When the reaction 1/2 H2(g) → H(surface) on Ge(110):H (one H atop each top-layer Ge atom) at an added H coverage of 4.4 per nm² (1.36 nm² cell) is calculated with HSE06//r²SCAN+rVV10 (remark: r2SCAN+rVV10 missed its lab check on metals; a rebuilt layer, which a real surface needn't reach), the mean ΔE_rxn from zero up to this coverage is 0.18 eV.
We ran DD-r²SCAN on a vacancy–O defect pair (V_C–O_C) in 4H-SiC (P63mc) (on the hexagonal site of C and the quasi-cubic site of C, net spin 1 μB at charge +3 and 0 μB at charge +2) (remark: one charge is never the lowest (negative U); the pair isn't bound at some charges; such values missed their lab check) and found that its Franck–Condon shift dFC in charge state +3, from the geometry of charge state +2 is 0.55 eV, its Huang–Rhys S of the final charge state +3 after a vertical transition at the geometry of charge state +2 is 11, its effective phonon energy ħΩ in charge state +3, along the +3/+2 configuration coordinate is 44 meV, its Franck–Condon shift dFC in charge state +2, from the geometry of charge state +3 is 0.60 eV, its Huang–Rhys S of the final charge state +2 after a vertical transition at the geometry of charge state +3 is 11 and its effective phonon energy ħΩ in charge state +2, along the +3/+2 configuration coordinate is 50 meV.
We ran LAK on r²SCAN geometries on an O atom (bonded to 2 In and 2 Zn; 3.60 Å from the defect) at an O vacancy holding one H (charge -1; as H on metal; the missing O was bonded to 3 In and 1 Zn; nearest metals In at 2.1 Å, In at 2.1 Å, In at 2.4 Å, Zn at 2.4 Å and Zn at 3.0 Å) in amorphous InGaZnO4 (remark: such values missed their lab check; a learned potential made the glass; it may ionize in a larger cell; metals trap two of the electrons, and in HSE06 such forms are almost never as stable as charge +1) and found that its ¹⁷O C_Q is -2.56 MHz.
When decohesion at a (111) layer of bismuth atoms substituting for copper in Cu (Fm-3m) (18.09 Bi per nm² or 1 per primitive cell of the plane, neutral cell, cut between atomic planes 2.06 Å apart) is calculated with r²SCAN (remark: this method missed its lab check; the guests by themselves already part the crystal), the relaxed ΔW_sep per Bi atom (bulk-to-surface E_seg, negative if embrittling) is -0.76 eV and the change in relaxed work of separation ΔW_sep/W_sep,0 relative to the pure crystal is -69.7 %.
When the gas-phase silylation Ir(acac)(CO)2 + Si2Cl6 → Ir(SiCl3)(CO)2 + SiCl3OC(CH3)(CHC(CH3)(O)) (acac: acetylacetonate) is calculated with ωB97X-D3(BJ) (remark: an atom bridges the metal and another atom in the product), the Si–O internuclear separation for the new bond in the second-listed product is 1.72 Å, the Si–O Mayer bond order in the second product (new bond) is 1.65 and the Hirshfeld atomic charge of Si in the second reaction product is 0.38 e.
When Cd on Ga's site next to Fe on Ga's site in wurtzite GaN (P63mc) (charge -1, spin 5/2, about Cs symmetry, nucleus: Ga with 4 N at 1.94 to 1.95 Å, 3.17 Å from the atom with the most spin, mean of 2 alike, the higher in isotropic coupling's size of 2 such) is calculated with r²SCAN on HSE06 geometries, the e²qQ/h for ⁶⁹Ga is 1.50 MHz and the site spin magnetisation (Voronoi-cell integration) is 0.009 electrons.
When a substitutional Au impurity at the Ga site in monoclinic Ga2O3 (on the Ga site with 6 O neighbours at a mean 2.00 Å, net spin 1 μB at charge -1 and 0 μB at charge -2) is calculated with r²SCAN (remark: it has rearranged away from the named sites; this method missed its lab check), the (1−/2−) CTL above the VBM is 2.71 eV and the (1−/2−) CTL below the CBM is 0.31 eV.
When an O atom (bonded to 1 In, 2 Ga and 1 Zn at 1.86 to 2.33 Å) in amorphous In-Ga-Zn oxide (In:Ga:Zn = 2:3:1) (defect-free, quenched sample 7) is calculated with LAK on r²SCAN geometries (remark: such values missed their lab check; a learned potential made the glass), the ¹⁷O C_Q is -2.87 MHz.
When Cu-site V in amorphous Cu50Zr50 (mean over sites) is calculated with r²SCAN (remark: not checked against measurements; a learned potential made the glass; only 1 site gave a value; sites were chosen for an easy hop of the host's atom), the defect-pair binding energy with a neighbouring V_Cu (positive: attractive, negative: repulsive) is 0.08 eV and the jump barrier into an adjacent copper vacancy is 0.08 eV.
When a F–Al defect pair (F_O–Al_Ge) in quartz-type GeO2 (charge +1, spin 1/2, about C1 symmetry, nucleus: O with 1 Al at 1.82 Å and 1 Ge at 1.84 Å, with the most spin) is calculated with DD-PBE0 on HSE06 geometries (remark: HSE06, which gave the structure, may spread the hole too far), the a_iso(¹⁷O) is -59.4 MHz, the electron–nuclear dipolar coupling constant T for ¹⁷O (A∥ = A_iso + 2T) is -132 MHz, the nuclear quadrupole coupling constant of ¹⁷O is -14.0 MHz and the site spin magnetisation (Voronoi-cell integration) is 0.888 electrons.
We ran r²SCAN on a substitutional Fe atom in body-centered cubic Nb (remark: the same calculation in PBEsol missed its lab check) and found that its elastic dipole P, with Pij = P δij (positive for expansion of the host) is -7.4 eV.
When a surface O atom (bonded to 3 Zn; 2.8 Å below the adsorbate-free surface's top heavy atom; one of 2 alike) beside reacted SiHCl3 (split into Cl2HSi (on O) and Cl (on Zn)) on fluorinated wurtzite ZnO(10-10), with 11.9 F per nm² (coverage 0.75 per nm²) is calculated with r²SCAN+rVV10 (remark: the surface is metastable, as it has a lower form; other products may be lower), the shortest O–Zn bond is 1.87 Å and the largest bond length d(O–Zn) is 1.89 Å.